DFT results

BN in F-43m, Cr on B's site, in its lowest form at each charge; DFT-HSE06 (remark: not checked against measurements); relaxation volume of the defect with charge 0: 10.3 Å3; minimum dE_f/dε over defect orientations for biaxial tensile strain in the (001) plane, charge state 0: -456 meV/%; upper bound over defect orientations of the formation energy change per unit tensile biaxial strain in the (001) plane, defect charge 0: -382 meV/%; rate of change of the formation energy with uniaxial-stress tensile strain along [110], q = 0, lowest value over orientations: -293 meV/%; dE_f/dε for uniaxial stress ∥ [110] (ε > 0 in tension, q = 0, max. over orientations): -167 meV/%
elementary step Al(CH3)2* + * → Al(CH3)* + CH3* on Cu(111); harmonic transition-state theory on r2SCAN+rVV10//rev-vdW-DF2 (remark: the same calculation in rev-vdW-DF2 missed its lab check on barriers); base-10 logarithm of the forward reaction rate constant in s⁻¹ at 200 °C: 6.5; base-10 logarithm of the forward reaction rate constant in s⁻¹ at 300 °C: 7.4; base-10 logarithm of the forward reaction rate constant in s⁻¹ at 400 °C: 8.0; base-10 logarithm of the per-site reverse rate constant in s⁻¹ at 300 °C and unit coverages: 9.2
fluorinated bixbyite Y2O3(111), with 3.1 F per nm², reaction Y* + 3 F* + HCOOH(g) → Y vacancy + YF2(HCOO)(g) + HF(g) at a top Y atom (originally bonded to 3 O and 3 F), 1.94 nm² cell; r2SCAN+rVV10 (remark: this method missed its lab check on which materials etch); energy change of the overall reaction per etched atom: 8.33 eV
TaN in P-6m2, WC-type structure, in uniaxial strain normal to (0001), lateral lattice held; DFT-r2SCAN; small-strain longitudinal modulus: 864 GPa
Si4O5N2 in the amorphous state, one He atom, at one cell's lowest site, centred 2.94 Å from the nearest atom of the undisturbed glass, closest contact He to O 2.94 Å, at rest; r2SCAN+rVV10 (remark: a learned potential made the glass); helium partial charge from Bader analysis: -0.01 e; maximum displacement d_max of any glass atom: 0.01 Å; deformation energy of the glass: 0.00 eV
H2* dissociation to 2 H* on the Ru(10-15) surface covered with 2.4 EtCp per nm², 1.69 nm² cell; harmonic transition-state theory on rev-vdW-DF2 (remark: this method missed its lab check on clean surfaces' barriers; it may split as it lands); base-10 logarithm of the forward reaction rate constant in s⁻¹ at 200 °C: 13.0; base-10 logarithm of the forward reaction rate constant in s⁻¹ at 300 °C: 13.1; base-10 logarithm of the forward reaction rate constant in s⁻¹ at 400 °C: 13.1
gaseous BCl2(NCO)⁻, doublet, anion of: dichloro(isocyanato)borane; ωB97X-D3(BJ); boron–chlorine distance (centre to ligand): 1.853 Å; interatomic distance d(B-N): 1.468 Å; angle Cl-B-Cl: 113 degrees; chlorine–boron–nitrogen angle: 113 degrees
Mo(110) clean surface, reaction aniline → NHPh* + H* (dissociative adsorption), 1.12 nm² cell; r2SCAN+rVV10 (remark: not checked against measurements); reactant adsorption energy (negative if bound): -3.47 eV; E_rxn (product vs. separated reactants): -3.52 eV; reaction energy at the most stable site found, from separated reactants to product: -4.07 eV
monoclinic hafnium zirconate (HfZrO4) in Pc, Ge-for-Hf substitution, polar orthorhombic phase, Hf and Zr in alternate (001) planes, charge 0, atom: Hf with 7 O at 2.01 to 2.30 Å, 3.7 Å from the defect; r2SCAN ΔSCF (remark: such values missed their lab check, which had only other elements; the frozen core may make Hf's shifts 10 to 20% too large); ΔBE(Hf 4f) vs. defect-free bulk: -0.28 eV; initial-state Hf 4f binding-energy shift with respect to the pristine crystal: -0.30 eV; screening contribution to the Hf 4f binding-energy shift with respect to the pristine crystal: 0.02 eV
low-density amorphous InGaZnO4 (4.75 g/cm³), O atom (bonded to 3 In and 1 Ga; to 3 In without the defect; 2.45 Å from the defect) at an O vacancy (charge +2; the missing O was bonded to 1 In, 1 Ga and 1 Zn; nearest metals Ga at 2.1 Å, In at 2.5 Å, Zn at 2.5 Å, In at 3.3 Å and Ga at 3.4 Å); DFT-r2SCAN (remark: not checked against measurements; a learned potential made the glass; without the cell's charged background, about 0.2 eV higher per unit of positive charge; with the core hole its sign may differ); initial-state O 1s core-level binding energy shift relative to the O average in the defect-free film: 0.44 eV; initial-state O 1s core-level binding energy shift relative to the same atom in the defect-free structure: 0.74 eV
O_i in a-Ga-Zn-O (Ga:Zn = 5:1), at a site where it rests at charge 0 as a peroxide ion, with O bonded to Ga at 1.82 Å, and O bonded to Zn at 1.92 Å, Ga at 1.92 Å; DFT-HSE06 (remark: a learned potential made the glass; not checked against measurements, and a related check on crystals missed; one site in one model); (0/2-) defect level above the top of the valence band: 1.76 eV
an isolated pair of neutral B and C atoms, lowest electronic state found, classical scattering by the repulsive part of the potential, B striking C at rest, by laboratory energy; scalar-relativistic r2SCAN (remark: not checked against measurements); nuclear stopping cross section at 190 eV: 99.3 eV Å²; nuclear stopping cross section at 570 eV: 128 eV Å²; nuclear stopping cross section at 1900 eV: 147 eV Å²; nuclear stopping cross section at 5700 eV: 133 eV Å²